First-principles data

Q: What does rev-vdW-DF2 give for 1H-NbS2 monolayer, free-standing, with one top-side S point vacancy and one Ti atom (remark: the same calculation in r2SCAN+rVV10 missed its lab check)?
A: The binding energy (at its deepest site, against the free atom, positive if bound) is 6.35 eV, the energy relative to the free atom (at the transition state for passing through) is -4.35 eV, the energy relative to bulk Ti (at its deepest site) is -0.97 eV, the energy relative to bulk Ti (at the transition state for passing through) is 1.03 eV, the energy relative to an adatom on the pristine sheet (at its deepest site) is 0.70 eV and the energy relative to an adatom on the pristine sheet (at the transition state for passing through) is 2.70 eV.

Task: estimate the r²SCAN+rVV10 result for Sb adatom on free-standing single-layer hexagonal BN with a four-atom vacancy (one N plus its three nearest neighbours) and 6 O-substituted rim atoms (remark: this method missed its lab check).
Answer: binding energy (at its deepest site, against the free atom, positive if bound) 0.21 eV, energy relative to the free atom (at the transition state for passing through) 2.26 eV, energy relative to bulk Sb (at its deepest site) 2.58 eV, energy relative to bulk Sb (at the transition state for passing through) 5.05 eV, energy relative to an adatom on the pristine sheet (at its deepest site) -0.05 eV and energy relative to an adatom on the pristine sheet (at the transition state for passing through) 2.42 eV

Q: What does r²SCAN+rVV10 give for one Fe atom on a free-standing 1H-WSe2 sheet with an isolated W vacancy (remark: this method missed its lab check)?
A: The binding energy (at its deepest site, against the free atom, positive if bound) is 7.77 eV, the energy relative to bulk Fe (at its deepest site) is -2.88 eV and the energy relative to an adatom on the pristine sheet (at its deepest site) is -6.48 eV.

Task: estimate the rev-vdW-DF2 on r²SCAN+rVV10 geometries result for one Cu atom on free-standing pristine monolayer h-BN, at 2% biaxial tension (remark: the same calculation in r2SCAN+rVV10 missed its lab check).
Answer: binding energy (at its deepest site, against the free atom, positive if bound) 0.38 eV and energy relative to the free atom (at the transition state for passing through) 5.93 eV

Task: estimate the HSE06+rVV10 on r²SCAN+rVV10 geometries result for 1H-MoS2 monolayer, free-standing, with one top-side S point vacancy and one Bi atom (remark: the same calculation in r2SCAN+rVV10 missed its lab check).
Answer: binding energy (at its deepest site, against the free atom, positive if bound) 3.46 eV, energy relative to the free atom (at the transition state for passing through) 4.71 eV, energy relative to an adatom on the pristine sheet (at its deepest site) -3.09 eV and energy relative to an adatom on the pristine sheet (at the transition state for passing through) 5.08 eV

Q: What does r²SCAN+rVV10 give for a single Ca adatom on free-standing graphene containing a reconstructed V2(555-777) divacancy (remark: this method missed its lab check)?
A: The binding energy (at its deepest site, against the free atom, positive if bound) is 3.37 eV, the energy relative to the free atom (at the transition state for passing through) is 5.15 eV, the energy relative to bulk Ca (at its deepest site) is -1.13 eV, the energy relative to bulk Ca (at the transition state for passing through) is 7.38 eV, the energy relative to an adatom on the pristine sheet (at its deepest site) is -2.18 eV and the energy relative to an adatom on the pristine sheet (at the transition state for passing through) is 6.34 eV.

Task: estimate the r²SCAN+rVV10 result for one In atom on free-standing monolayer h-BN with a 21.8° tilt boundary of pentagons and heptagons, with B-B bonds (remark: this method missed its lab check).
Answer: binding energy (at its deepest site, against the free atom, positive if bound) 0.78 eV, energy relative to the free atom (at the transition state for passing through) 6.14 eV, energy relative to bulk In (at its deepest site) 1.86 eV, energy relative to bulk In (at the transition state for passing through) 8.78 eV, energy relative to an adatom on the pristine sheet (at its deepest site) -0.46 eV and energy relative to an adatom on the pristine sheet (at the transition state for passing through) 6.46 eV

Q: What does HSE06+rVV10 on r²SCAN+rVV10 geometries give for one Sb atom on free-standing monolayer 1H-MoSe2 with a vacancy of one Mo and all its six Se neighbours (remark: the same calculation in r2SCAN+rVV10 missed its lab check; the empty opening is metastable)?
A: The binding energy (at its deepest site, against the free atom, positive if bound) is 6.25 eV and the energy relative to an adatom on the pristine sheet (at its deepest site) is -5.90 eV.

Task: estimate the rev-vdW-DF2 on r²SCAN+rVV10 geometries result for a single V adatom on free-standing graphene containing a reconstructed V2(555-777) divacancy (remark: the same calculation in r2SCAN+rVV10 missed its lab check).
Answer: binding energy (at its deepest site, against the free atom, positive if bound) 2.92 eV, energy relative to the free atom (at the transition state for passing through) -0.27 eV, energy relative to an adatom on the pristine sheet (at its deepest site) -1.65 eV and energy relative to an adatom on the pristine sheet (at the transition state for passing through) 1.00 eV

Q: What does r²SCAN+rVV10 give for single Ti atom on suspended single-layer 1T-HfS2 with one V_S in the top face (remark: this method missed its lab check; a site away from the opening is lower)?
A: The binding energy (at its deepest site, against the free atom, positive if bound) is 4.46 eV, the energy relative to bulk Ti (at its deepest site) is 0.42 eV and the energy relative to an adatom on the pristine sheet (at its deepest site) is -0.36 eV.

Task: estimate the rev-vdW-DF2 on r²SCAN+rVV10 geometries result for 1H-WSe2 monolayer, free-standing, with one top-side Se point vacancy and one Sc atom (remark: the same calculation in r2SCAN+rVV10 missed its lab check).
Answer: binding energy (at its deepest site, against the free atom, positive if bound) 4.67 eV, energy relative to the free atom (at the transition state for passing through) -0.38 eV, energy relative to an adatom on the pristine sheet (at its deepest site) -3.18 eV and energy relative to an adatom on the pristine sheet (at the transition state for passing through) 1.11 eV

Task: estimate the RPBE on r²SCAN+rVV10 geometries result for single Ir atom on Se-deficient freestanding monolayer 1T-HfSe2, with a closest pair of Se atoms removed from the top and bottom surfaces (remark: the same calculation in r2SCAN+rVV10 missed its lab check; the empty opening is metastable).
Answer: binding energy (at its deepest site, against the free atom, positive if bound) 7.46 eV, energy relative to the free atom (at the transition state for passing through) -5.86 eV, energy relative to an adatom on the pristine sheet (at its deepest site) -3.16 eV and energy relative to an adatom on the pristine sheet (at the transition state for passing through) -1.56 eV

Task: estimate the RPBE on r²SCAN+rVV10 geometries result for single Li atom on Se-deficient freestanding monolayer 1T-PtSe2, with a closest pair of Se atoms removed from the top and bottom surfaces (remark: the same calculation in r2SCAN+rVV10 missed its lab check).
Answer: binding energy (at its deepest site, against the free atom, positive if bound) 2.58 eV and energy relative to an adatom on the pristine sheet (at its deepest site) -0.87 eV

Q: What does rev-vdW-DF2 on r²SCAN+rVV10 geometries give for an isolated B atom on suspended pristine monolayer h-BN (remark: barely checked against measurements)?
A: The binding energy (at its deepest site, against the free atom, positive if bound) is 0.66 eV.

Q: What does RPBE on rescaled r²SCAN geometries give for the Ru_Al-N_i pair in Al in Fm-3m, cubic (108-site supercell, pair separation 4.29 Å, 1 common host neighbor, N coordinated by 4 Al) (remark: not checked against measurements; takes r2SCAN's k-mesh correction, which is too large for this functional; may not be converged with the k-mesh)?
A: The binding energy (positive if they attract) is 0.086 eV.

Q: What does r²SCAN+rVV10 give for single Rh atom on suspended single-layer 1T-HfS2 with one V_S in the top face (remark: this method missed its lab check; may not be converged)?
A: The binding energy (at its deepest site, against the free atom, positive if bound) is 5.51 eV, the energy relative to the free atom (at the transition state for passing through) is -4.08 eV, the energy relative to bulk Rh (at its deepest site) is 0.28 eV, the energy relative to bulk Rh (at the transition state for passing through) is 1.70 eV, the energy relative to an adatom on the pristine sheet (at its deepest site) is -1.31 eV and the energy relative to an adatom on the pristine sheet (at the transition state for passing through) is 0.12 eV.

Task: estimate the rev-vdW-DF2 on r²SCAN+rVV10 geometries result for single Ru atom on freestanding pristine monolayer 1T-PtS2 (remark: the same calculation in r2SCAN+rVV10 missed its lab check; may not be converged).
Answer: binding energy (at its deepest site, against the free atom, positive if bound) 4.63 eV and energy relative to the free atom (at the transition state for passing through) -2.64 eV

Task: estimate the rev-vdW-DF2 result for single K atom on freestanding pristine monolayer 1H-TaS2 (remark: the same calculation in r2SCAN+rVV10 missed its lab check).
Answer: binding energy (at its deepest site, against the free atom, positive if bound) 3.41 eV, energy relative to the free atom (at the transition state for passing through) 4.62 eV, energy relative to bulk K (at its deepest site) -2.57 eV and energy relative to bulk K (at the transition state for passing through) 5.45 eV

Task: estimate the r²SCAN+rVV10 result for one Mo atom on free-standing graphene with a 21.8° tilt boundary of pentagons and heptagons (remark: this method missed its lab check).
Answer: binding energy (at its deepest site, against the free atom, positive if bound) 0.64 eV, energy relative to the free atom (at the transition state for passing through) 4.05 eV, energy relative to bulk Mo (at its deepest site) 5.36 eV, energy relative to bulk Mo (at the transition state for passing through) 10.04 eV, energy relative to an adatom on the pristine sheet (at its deepest site) -0.34 eV and energy relative to an adatom on the pristine sheet (at the transition state for passing through) 4.35 eV

Task: estimate the RPBE on r²SCAN+rVV10 geometries result for a single Na adatom on freestanding graphene with a divacancy passivated by 4 H atoms, one per edge atom (remark: the same calculation in r2SCAN+rVV10 missed its lab check).
Answer: binding energy (at its deepest site, against the free atom, positive if bound) 0.52 eV, energy relative to the free atom (at the transition state for passing through) 1.28 eV, energy relative to an adatom on the pristine sheet (at its deepest site) -0.08 eV and energy relative to an adatom on the pristine sheet (at the transition state for passing through) 1.72 eV

Task: estimate the RPBE on rescaled r²SCAN geometries result for the Al_Si–O_Ni pair with O off-center in NiSi in Pnma, orthorhombic (MnP-type lattice, 96-site simulation cell, pair at r = 1.81 Å, nominal site separation 2.36 Å, coordination shells share no host atoms, 2 Si around O) (remark: not checked against measurements; may include binding to the vacancy beside O).
Answer: binding energy (positive if they attract) 0.269 eV

Task: estimate the RPBE on rescaled r²SCAN geometries result for a pair of N atoms occupying interstitial sites in Cu in Fm-3m, cubic (108-site cell, pair separation 4.37 Å, no common host neighbours, 6 Cu neighbours per N) (remark: not checked against measurements; may not be converged with the k-mesh).
Answer: binding energy (positive if they attract) -0.011 eV

Task: estimate the r²SCAN+rVV10 result for single Au atom on suspended pristine graphene, 2% biaxial tension applied (remark: this method missed its lab check).
Answer: binding energy (at its deepest site, against the free atom, positive if bound) 0.54 eV, energy relative to the free atom (at the transition state for passing through) 9.77 eV, energy relative to bulk Au (at its deepest site) 3.27 eV and energy relative to bulk Au (at the transition state for passing through) 13.58 eV

Q: What does HSE06+rVV10 on r²SCAN+rVV10 geometries give for Zr (single atom) / free-standing pristine 1L GaS (remark: the same calculation in r2SCAN+rVV10 missed its lab check; the atom pulls one of the sheet's from its place; a lower state that displaces an atom of the sheet isn't counted)?
A: The binding energy (at its deepest site, against the free atom, positive if bound) is 3.27 eV.